DFT results

Crystal  Functional  Remark  Electron barrier from the first layer into the second [eV]
AgNbO3/NaNbO3, strained to KSbO3 (001)  a dielectric-dependent hybrid with spin–orbit coupling  this method failed a lab check: barrier for electrons  0.290